Formula  Symmetry  Theory  Remark  Mixing energy relative to ZnO and CuO in the Fm-3m structure [meV per atom]
Cu<sub>3</sub>ZnO<sub>4</sub>  Pm-3m  LDA+U  doubtful: it includes the strain energy of another functional's geometry  -0.991
Zn3CuO4  Pm-3m  r2SCAN  doubtful: it includes the strain energy of another functional's geometry  -0.032